Calculations on O_i in amorphous In2O3 (peroxide configuration when the defect charge is 0, one O coordinated to In at 2.16 and 2.22 Å, the other to In at 2.11, 2.33 and 2.53 Å) with HSE06 (relaxed in HSE06) (remark: a learned potential made the glass; not checked against measurements, and a related check on crystals missed; the RPA puts such levels lower in energy; one site in one model) yield a transition level below conduction band (0/-2) of 0.32 eV.

With RPBE//r2SCAN+rVV10, we obtain for the reaction SnCl4(g) + H* → SnCl3* + HCl(g) (exchange with a surface group; the two bonds swap partners) at a surface Ge atom next to Ge on Si(001) surface with a 2×1 surface unit cell and H termination (2.36 nm² surface cell) (remark: not checked against measurements; other bonds change too) a reaction energy (from the separated reactants to the separated products) of -0.02 eV, a reaction energy (from the separated reactants to the adsorbed products, before desorption) of 0.07 eV and a desorption energy of the gaseous product of -0.09 eV.

Calculations on Cl⁺ elimination from VO2Cl⁺ in vacuum to yield VO2 with ωB97M-V//ωB97X-D3(BJ) (remark: not checked against measurements; the double hybrid and the other functionals disagree) yield a dissociation energy at 0 K of 5.90 eV.

With DFT (r2SCAN), we obtain for Ge (Fd-3m) (in tension along [100], other stresses relaxed) a transverse strain (perpendicular to the load and to [010], at 1% tensile strain) of -0.3 %, a transverse strain (perpendicular to the load and to [010], at 2.5% tensile strain) of -0.6 %, a transverse strain (perpendicular to the load and to [010], at 5% tensile strain) of -1.2 %, a transverse strain (perpendicular to the load and to [010], at 7.5% tensile strain) of -1.6 %, a transverse strain (perpendicular to the load and to [010], at 10% tensile strain) of -1.9 % and a transverse strain (perpendicular to the load and to [010], at 12.5% tensile strain) of -2.3 %.

Calculations on SrAuIn (Pnma) (crystal structure from r2SCAN, cell edges b, a, c in order of increasing length) with LAK yield a product ρλ of resistivity and mean free path (constant mean free path, along a) of 38.4 ×10⁻¹⁶ Ω m², a product ρλ of resistivity and mean free path (constant mean free path, along b) of 23.5 ×10⁻¹⁶ Ω m², a product ρλ of resistivity and mean free path (constant mean free path, along c) of 24.6 ×10⁻¹⁶ Ω m² and a product ρλ of resistivity and mean free path (constant mean free path, from the conductivity's mean over directions) of 27.5 ×10⁻¹⁶ Ω m².

With r2SCAN+rVV10, we obtain for the reaction Hf(OtBu)4 → C16H35HfO4* + H* (by C-H scission; Hf(OtBu)4 = tetrakis(tert-butoxo)hafnium) at a full inhibitor layer of 3-hexyne (bound by hexyne → C6H9* + ½ H2; 3.2 per nm²) on clean (0001) surface of ruthenium (1.57 nm² supercell) (remark: an unconfirmed saddle; the inhibitors move aside, over an unknown barrier) a reacting C-H distance at the transition state of 1.72 Å, a reacting H-Ru distance at the transition state of 2.48 Å and a reacting C-Ru distance at the transition state of 2.36 Å.

Calculations on ScIr3Si7 (R-3c) (r2SCAN lattice parameters and atomic positions) with r2SCAN with spin–orbit coupling (remark: its Fermi surface is small, so slight doping could change this greatly) yield a mean Fermi velocity of 3.07 ×10⁵ m/s.

With r2SCAN on HSE06 geometries, we obtain for Al at a substitutional site adjacent to Fe at an interstitial site in silicon (charge +1, spin 2, about Cs symmetry, nucleus: Si with 4 Si at 2.36 to 2.40 Å and 1 Fe at 2.90 Å, 2.9 Å from the atom with the most spin, mean of 2 alike) (remark: the isotropic part lacks core polarization) an isotropic ²⁹Si hyperfine coupling a of -5.80 MHz and an axial ²⁹Si hyperfine coupling b (A∥ = a + 2b) of -0.46 MHz.

Calculations on the gas-phase reaction WCl5 + SiH4 → WHCl4 + SiH3Cl with PBE0-D3(BJ) (remark: not checked against measurements; spin-orbit coupling is treated only roughly) yield an activation enthalpy at 298 K (one step, from separated reactants) of 52.3 kJ/mol and an activation entropy at 298 K and 1 bar (one step, from separated reactants) of -140 J/(mol K).

Calculations on the cleavage of the Sc–N bond by HCl in water for the Sc(OH)2(H2O)-NHSc(OH)2(H2O) cluster model of ScN (via initial addition of the incoming ligand to the metal, 1 M etchant as a preformed complex, 3 added explicit waters) with LC-ωPBE-D3(BJ)/SMD//B3LYP-D4 (remark: this method missed its lab check; the metal has fewer neighbors than in many solids, so may react far more easily than its film; the metal may hold too few waters; ωB97M-V's barriers on metals are below measured ones; forms with a further bridge, which can be much lower, were left out) yield a Gibbs energy barrier at 25 °C (largest rise from the reactants or any minimum reached first) of 61.5 kJ/mol and a log10 of the Eyring rate per bond in s⁻¹ (25 °C, 1 mol/L of preassociated etchant) of 2.0.

Calculations on an isolated neutral Sr–Hf atom pair (lowest-energy state found, classical scattering from the repulsive branch, as a function of c.m. collision energy) with scalar-relativistic ωB97M-V (remark: not checked against measurements) yield a momentum-transfer cross section (at 100 eV) of 5.13 Å², a momentum-transfer cross section (at 300 eV) of 3.24 Å², a momentum-transfer cross section (at 1000 eV) of 1.81 Å² and a momentum-transfer cross section (at 3000 eV) of 1.01 Å².

With ωB97X-D3(BJ), we obtain for gaseous Zn(acac)2 (name: bis(acetylacetonato)zinc) a Hirshfeld charge on the Zn atom of 0.55 e and a Hirshfeld charge on each acetylacetonato ligand of -0.28 e.